First-principles data

- CdSO4 in No. 63: r2SCAN+D4 electron band mass 0.44 mₑ
- Y2Ga4ScAlN8 in No. 156: GGA-PBEsol electron band mass 0.23 mₑ